the reaction Ru(EtCp)(dmpd)* → Ru(CH3C(CH)CHC(CH2)CH3)(EtCp)* + H* on Ru(0001) precovered with 0.6 (EtCp) per nm² (1.59 nm² cell, dmpd: 2,4-dimethylpentadienyl) was studied in rev-vdW-DF2 (remark: this method missed its lab check on clean surfaces' barriers; any barrier to entering the layer is left out), where its TS energy vs. gas-phase reactant equals -0.89 eV.

Within RPBE//rev-vdW-DF2, the reaction HCl* → Cl* + H* on Mo(110) precovered with 5.3 C per nm² (1.12 nm² cell) (remark: the layer has a lower arrangement that the search missed; any barrier to entering the layer is left out; the saddle is mainly another motion than the bond's breaking) is found to have a TS energy vs. gas-phase reactant of 0.09 eV.